Computed values

crystal, theory, remark, result
single Ru adatom on Cu(100) with Ge in a quarter of its top layer, transition-state theory on RPBE with r2SCAN+rVV10's prefactor, "not checked against measurements; the adatom is metastable, as it's lower once it enters or rearranges the surface; functionals disagree on its spin; the added element's arrangement is assumed; the prefactor is assumed, and may be tenfold off; only a scale, as the barrier is under 3 kT", surface exchange rate per path for the adatom at 400 °C 3.4e+11 s⁻¹
single ruthenium adatom on a pseudomorphic silver monolayer on ruthenium (0001), transition-state theory on RPBE with r2SCAN+rVV10's prefactor, "not checked against measurements; the search for paths was incomplete; a saddle lies slightly off the traced path; the added element's arrangement is assumed; the prefactor is assumed, and may be tenfold off", surface exchange rate per path for the adatom at 25 °C 550000 s⁻¹; surface exchange rate per path for the adatom at 100 °C 1.1e+07 s⁻¹; surface exchange rate per path for the adatom at 250 °C 3.3e+08 s⁻¹; surface exchange rate per path for the adatom at 400 °C 2.1e+09 s⁻¹